r2SCAN on HSE06 geometries predicts that the sodium interstitial neighboring a hafnium-for-silicon substitution in α-quartz SiO₂ (space group P3₂21, #154) (charge 0, spin 1/2, about C1 symmetry, nucleus: Na with 6 O at 2.12 to 2.47 Å, part of the defect, 3.2 Å from the atom with the most spin) (remark: this charge is never the stable one) has an e²qQ/h for ²³Na of -5.26 MHz and a net spin within the atom's Voronoi cell of 0.007 electrons.